First-principles data

According to transition-state theory on ωB97M-V//r²SCAN+rVV10, the reaction C2H5S2* → C2H4S + S* + H* at a full inhibitor layer of 1,2-ethanedithiol (bound by ethanedithiol + OH* → C2H5S2* + H2O; 3.3 per nm²) on a-HfO₂ with a surface OH coverage of 6.7 per nm² (1.19 nm² cell) (remark: r2SCAN+rVV10 missed its lab check on layers' densities and losses; one patch of a glass that a learned potential made; the loss may only thin the layer; with estimated vibrations) has a log10 of the net rate per site in s⁻¹, ignoring competing reactions (150 °C) of -16.7, a log10 of the net rate per site in s⁻¹, ignoring competing reactions (250 °C) of -10.9, a log10 of the net rate per site in s⁻¹, ignoring competing reactions (350 °C) of -7.0 and a log10 of the net rate per site in s⁻¹, ignoring competing reactions (450 °C) of -4.1.